Simulation summary

r2SCAN run on Ir8Zn4GaSi3 (Pm-3m), interstitial H finished: binding energy of one added H atom = -1.45 eV, volume that one added H atom takes up = 4.8 Å³, change of the cell's net moment with one H atom added = 0.00 μB
r2SCAN run on Sc16Pt7Ge8 (Pm), hydrogen interstitial (H_{i}) finished: binding energy of one added H atom = 1.05 eV, volume that one added H atom takes up = 1.3 Å³, change of the cell's net moment with one H atom added = -1.62 μB
r2SCAN run on Sc2VC2 (P-3m1), hydrogen interstitial (H_{i}) finished: binding energy of one added H atom = 1.10 eV, volume that one added H atom takes up = -0.5 Å³, change of the cell's net moment with one H atom added = 0.00 μB
r2SCAN run on RuOsSi2 (Fm-3m), hydrogen interstitial (H_{i}) finished: binding energy of one added H atom = -1.94 eV, volume that one added H atom takes up = 4.5 Å³
r2SCAN run on L12 Fe3Ge, hydrogen interstitial (H_{i}) finished: binding energy of one added H atom = -0.12 eV, volume that one added H atom takes up = 2.8 Å³, change of the cell's net moment with one H atom added = 0.45 μB, net moment lost on adding one H atom = -0.45 μB
r2SCAN run on HfCu4Si2 (P4_2/mnm), hydrogen interstitial (H_{i}) finished: binding energy of one added H atom = -0.57 eV, volume that one added H atom takes up = 2.0 Å³, change of the cell's net moment with one H atom added = 0.00 μB
r2SCAN run on LaCuAl3 (I4mm), hydrogen interstitial (H_{i}) finished: binding energy of one added H atom = -0.11 eV, volume that one added H atom takes up = 1.8 Å³, change of the cell's net moment with one H atom added = 0.00 μB
r2SCAN run on LuReC2 (P6_3/mmc), hydrogen interstitial (H_{i}) finished: binding energy of one added H atom = -1.22 eV, volume that one added H atom takes up = 3.8 Å³, change of the cell's net moment with one H atom added = 0.00 μB
r2SCAN+rVV10 run on chalcopyrite BeSiP2, hydrogen interstitial (H_{i}) (remark: may include the filling of a band) finished: binding energy of one added H atom = -1.93 eV
r2SCAN+rVV10 run on Sc16Sb15Te (Im-3m), hydrogen interstitial (H_{i}) finished: binding energy of one added H atom = -0.97 eV, volume that one added H atom takes up = 2.5 Å³, change of the cell's net moment with one H atom added = 0.00 μB
r2SCAN run on TaIrSi (Pnma), hydrogen interstitial (H_{i}) finished: binding energy of one added H atom = -0.63 eV, volume that one added H atom takes up = 1.8 Å³, change of the cell's net moment with one H atom added = 0.00 μB
r2SCAN run on SrSc7In8Te16 (C2/m), hydrogen interstitial (H_{i}) finished: binding energy of one added H atom = -1.03 eV, volume that one added H atom takes up = 20.3 Å³, change of the cell's net moment with one H atom added = 0.00 μB
r2SCAN run on TiTaCN (P4/mmm), interstitial H finished: binding energy of one added H atom = -2.22 eV, volume that one added H atom takes up = 3.6 Å³
LDA run on LiSi2N3 (Cmc2_1), hydrogen interstitial (H_{i}) finished: binding energy of one added H atom = -2.57 eV, volume that one added H atom takes up = 2.1 Å³, change of the cell's net moment with one H atom added = 1 μB
PBEsol run on HfRuIrIn (F-43m), hydrogen interstitial (H_{i}) finished: binding energy of one added H atom = -0.58 eV, volume that one added H atom takes up = 3.8 Å³, change of the cell's net moment with one H atom added = 0.00 μB
r2SCAN run on TaFeCo (Imma), interstitial H finished: binding energy of one added H atom = -0.10 eV, volume that one added H atom takes up = 5.3 Å³, change of the cell's net moment with one H atom added = 5.14 μB, net moment lost on adding one H atom = -5.14 μB